r²SCAN run on HfTiCu2Sn4 in P4mm finished: mean interband ε″ (800–2500 nm) = 32